At the r2SCAN+D3(BJ) level, TiSn2S3Se3 (P3m1) (on the lattice of ZrSn2S3Se3) (remark: without LO-TO splitting) shows a highest optical phonon frequency at Γ of 331 1/cm.
According to MS-B86bl, rhombohedral MoV<sub>2</sub>TiO<sub>6</sub> (R3, #146) (remark: doubtful) has a calculated bandgap energy of 0.16 eV.
According to MS-B86bl, Hf6N2O (P-31m) has a volume per atom of 15.2 Å3/atom.
According to HSE, tetragonal Pd<sub>2</sub>VCd (P4/mmm, #123) has a N(E) within ~0.2 eV of E<sub>F</sub> of 0.498 states/eV per atom and an average Fermi velocity of 5.354 10⁵ m/s.
According to GGA-PBEsol, orthorhombic Cd<sub>4</sub>BeSSe<sub>4</sub> (Imm2, #44) has a bulk modulus B of 58 GPa.
At the r²SCAN level, tetragonal Pt<sub>2</sub>FeNb (P4/mmm, #123) shows a crystal density of 15.00 g/cc, a mean nearest-neighbor separation of 2.737 Å, a lattice parameter a of 3.870 Å, a c-axis lattice parameter of 3.982 Å and a mean distance between the iron site and the 12 closest atoms of 2.763 Å.
At the B3LYP+SOC level, tetragonal AlGaBeSe<sub>4</sub> (I-4, #82) shows a calculated min. direct gap of 2.768 eV, a Voigt–Reuss–Hill shear modulus of 31.50 GPa, an isotropic Young's modulus in the Voigt–Reuss–Hill (VRH) scheme of 77.21 GPa, an elastic constant C<sub>11</sub> of 73.85 GPa, an elastic constant C<sub>12</sub> of 32.82 GPa and an elastic constant C<sub>13</sub> of 32.91 GPa.
At the r2SCAN+D3(BJ)-ATM level, rhombohedral CdBa<sub>2</sub>TeO<sub>6</sub> (R-3, #148) ((0001) biaxial strain, ε<sub>∥</sub> = +3.6%, ε<sub>⊥</sub> = 0) shows a wavenumber of the lowest-lying optical phonon at the Brillouin zone centre (negative if imaginary) of 67.00 1/cm, an average ε<sub>∞</sub> of 4.223 and a n<sub>∞</sub> (orientational average) of 2.055.